1. CoPtCu4(11-20) slab (No. 164), 7.8 Å slab: r2SCAN meta-GGA work function 4.52 eV